SnC2N2Se2 [P-1] (at 1 GPa) was studied in r²SCAN+rVV10 (remark: doubtful), where its hole mass (harmonic mean over directions) equals 0.577 m_e. Within HLE16, YLuIn₂O₆ [P-3m1] is found to have a hole mass (harmonic mean over directions) of 1.455 m_e. Within r²SCAN+D3(BJ), C₆N₄ [P2₁/c] (+1.6% (010) biaxial strain, out-of-plane dimension fixed) (remark: doubtful) is found to have a hole mass (harmonic mean over directions) of 2.216 m_e. Within TASK, Si₂N₂O [Cmc2₁] (strained +3.6% in shear between [100] and [010]) is found to have a hole mass (harmonic mean over directions) of 2.125 m_e. ordered In₀.₆Sc₀.₄N [C2/m] (+3% [001] uniaxial strain, lateral dimensions fixed) was studied in PBEsol, where its hole mass (harmonic mean over directions) equals 0.451 m_e, its energy relative to the unstrained cell equals 11.69 meV/atom and its uniaxial stress, positive in tension equals 10.52 GPa. Within r2SCAN, Fe₂As₂N₃Br₃ [P1] (remark: doubtful) is found to have a hole mass (harmonic mean over directions) of 0.964 m_e. C7H6N2 [P21] (at 0.5 GPa) was studied in r2SCAN (remark: doubtful), where its hole mass (harmonic mean over directions) equals 5.928 m_e. Within rev-vdW-DF2, ordered GaTe₀.₂₅Se₀.₇₅ [Cm] (+2.4% [010] uniaxial strain, lateral dimensions fixed) is found to have a hole mass (harmonic mean over directions) of 0.140 m_e, an energy relative to the unstrained cell of 3.520 meV/atom and a uniaxial stress, positive in tension of 1.850 GPa. Rb₂CaMgBi₂ [P-4m2] was studied in r2SCAN (remark: doubtful), where its hole mass (harmonic mean over directions) equals 0.751 m_e. La₂TiN₂S₂ [I4/mmm] was studied in revTPSS, where its hole mass (harmonic mean over directions) equals 0.266 m_e. YScIn₂N₄ [I-4m2] was studied in mBJ (remark: doubtful), where its hole mass (harmonic mean over directions) equals 1.465 m_e. BaCu₂TiS₄ [I222] (3 GPa) was studied in AM05, where its hole mass (harmonic mean over directions) equals 0.376 m_e. Within EV93, Zn₂HgSe₃ [P1] (in the Zn₂HgS₃ lattice) is found to have a hole mass (harmonic mean over directions) of 0.599 m_e. Within PBEsol, W3MoO12 [I4mm] (+2% biaxial strain in the (110) plane) (remark: doubtful) is found to have a hole mass (harmonic mean over directions) of 1.639 m_e. PbCo₂F₆ [P-31m] was studied in r2SCAN (remark: doubtful), where its hole mass (harmonic mean over directions) equals 3.936 m_e. InS [P6₃/mmc] was studied in LDA, where its hole mass (harmonic mean over directions) equals 0.192 m_e. Within LDA, Ba₂Bi₂O₅ [P2₁/c] (+1.5% [010] uniaxial strain, lateral dimensions fixed) is found to have a hole mass (harmonic mean over directions) of 1.455 m_e. Within SCAN+rVV10, Li₂SnGeSe₄ [Cm] (remark: doubtful) is found to have a hole mass (harmonic mean over directions) of 0.455 m_e. Al₂Se₃S₂ [Cm] (+2% [010] uniaxial strain, lateral dimensions fixed) was studied in MGGAC, where its hole mass (harmonic mean over directions) equals 1.438 m_e. Within GLLB-SC, chalcopyrite CuAlSe2 [I-42d] (+3% biaxial strain in the (100) plane) is found to have a hole mass (harmonic mean over directions) of 0.445 m_e. Within LDA, Tl₂HgSnS₄ [C2] (in the Cs₂HgSnS₄ lattice) (remark: doubtful) is found to have a hole mass (harmonic mean over directions) of 1.022 m_e. Zn₃SiGe₂C₃S₃ [P31c] was studied in LDA, where its hole mass (harmonic mean over directions) equals 0.497 m_e. Within PBEsol, In4Al3Sb4As3 [Imm2] (on the lattice of Ga4Al3Sb4As3) is found to have a hole mass (harmonic mean over directions) of 0.144 m_e. Sr2ScTaO6 [P4/mmm] was studied in mBJ (remark: doubtful), where its hole mass (harmonic mean over directions) equals 1.652 m_e. Rb2CaSe2O8 [R-3m] (-0.75% biaxial strain in the (0001) plane) was studied in HSE06 (remark: doubtful), where its hole mass (harmonic mean over directions) equals 7.669 m_e. Within r²SCAN+D3(BJ), C₅H₅Cl₃Zr [P2₁/m] (1.5 GPa) is found to have a hole mass (harmonic mean over directions) of 2.550 m_e. Within PBEsol, LaYO3 [Imma] (+1% biaxial strain in the (100) plane) is found to have a hole mass (harmonic mean over directions) of 1.014 m_e, an energy relative to the unstrained cell of 2.361 meV/atom and a mean in-plane stress, positive in tension of 2.661 GPa. CS₂ [P4₂/mnm] was studied in HISS (remark: doubtful), where its hole mass (harmonic mean over directions) equals 1.101 m_e. Within MS2, Sr₂Nb₂O₇ [C2/m] is found to have a hole mass (harmonic mean over directions) of 2.008 m_e. Within rSCAN, Ca₂GeS₃ [C2/c] is found to have a hole mass (harmonic mean over directions) of 0.795 m_e and a median energy of the optical transitions of 5.137 eV. AgZnPS₂O₂ [C2] was studied in WC, where its hole mass (harmonic mean over directions) equals 1.056 m_e. Within HSE06, La₄AlSiNO₈ [P2₁/c] (remark: doubtful) is found to have a hole mass (harmonic mean over directions) of 3.297 m_e.